Formula  System  Method  Remark  m_Ti [μ_B]  d<sub>min</sub>(Ti–X), X = any neighbouring atom [Å]
Ti on Cu's site in amorphous Cu50Zr50  mean over sites  r2SCAN meta-GGA  a learned potential made the glass  0.2  2.50